DFT results

Calculations on NaNi2FeO6 in Cmcm with r²SCAN yield a magnetic moment of 0.10 μ_B/atom.
With r²SCAN, we obtain for LiBa2InS4 in C2 a volume per atom of 26.5 Å³/atom.
With r²SCAN+rVV10, we obtain for anti-CdCl2-type dicesium oxide in R-3m a D_calc of 4.89 g/cm3, an energy relative to competing phases of -151 meV/atom and a cohesive energy (E_coh) of 2.66 eV per atom. In the lab, Cs2O (R-3m) shows a density of 4.65 g/cm³ and a cohesive energy of 2.5 eV per atom.
With a learned potential, which relaxed it where DFT didn't, we obtain for Na2CaTiPt4 in I4/mmm a MLIP-relaxed volume of 16.65 Å³/atom, a ML-potential formation energy at its own relaxed geometry of -0.297 eV per atom and a ML-predicted energy above hull at the ML-relaxed geometry of 375 meV/atom.
With r²SCAN, we obtain for Li2AgF4 in I4/mmm a largest atomic magnetic moment of 0.29 μB, a saturation magnetization of 0.00 T and a magnetic energy difference ΔE = E_other − EFM (lowest-energy other order) of -23 meV per magnetic atom.
With PBE, we obtain for Ti2ReB6 in P-6m2 a shear modulus of elasticity of 233.5 GPa and an E-modulus of 537 GPa.
With r²SCAN, we obtain for sodium trifluoromanganate (NaMnF3) in R3 a magnetic moment of 0.75 μ_B/atom.
Calculations on wurtzite-derived Mg2PN3 with PBE yield a shear modulus of elasticity of 86 GPa and an E-modulus of 217 GPa.
Calculations on NaMn4O5 in Cm with r²SCAN+U yield a formation enthalpy of -1.96 eV per atom.
With r²SCAN+rVV10, we obtain for Ba4NI4F in Pban a volume per atom of 36.1 Å³/atom.
Calculations on ZnBe4S5 in I-4m2 with HSE06 yield a formation enthalpy of -1.13 eV per atom.
With HSE06, we obtain for cubic rubidium trifluorocadmate a calculated band gap Eg of 5.21 eV.
Calculations on TlNdSe2 in R-3m with HSE06 (remark: 4f levels left out) yield a calculated band gap Eg of 1.66 eV.
With r²SCAN, we obtain for Ni4Be5P in R-3m a D_calc of 5.74 g/cm3, an energy relative to competing phases of 97 meV/atom, a cohesive energy (E_coh) of 4.44 eV per atom and a N(EF) of 0.40 per eV per atom.
With r²SCAN+rVV10, we obtain for TcCo3P2 in Pmc2_1 a largest atomic magnetic moment of 1.41 μB, a saturation magnetization of 0.50 T, a Fermi-level spin polarization magnitude of 39 % and a magnetic energy difference ΔE = E_other − EFM (lowest-energy other order) of 14.9 meV per magnetic atom.
Calculations on titanous chloride (TiCl3) in R32 with PBE yield a calculated band gap Eg of 0.33 eV.
Calculations on Pd3Pb2S2 in I2_13 with r²SCAN yield a formation enthalpy of -0.48 eV per atom.
With r²SCAN+rVV10, we obtain for Sr2MgP2 in Cmc2_1 a volume per atom of 26.6 Å³/atom.
Calculations on lithium nickel dioxide (LiNiO2) in C2/m with r²SCANh yield a volume per atom of 8.2 Å³/atom.
With HSE06, we obtain for PbSnMo2S6 in P1 a calculated minimum direct energy gap of 1.16 eV.
With r²SCAN, we obtain for CeCu3Mn4O12 in Im-3 a calculated band gap Eg of 0.00 eV.
With r²SCAN+rVV10, we obtain for CNBr in Pmmn a magnetic moment of 0.00 μ_B/atom.
With r²SCAN, we obtain for CaLa3Mn4O12 in Pm a volume per atom of 11.6 Å³/atom.
Calculations on La3Au3Bi4 in I-43d with r²SCAN+rVV10 yield a volume per atom of 27.6 Å³/atom.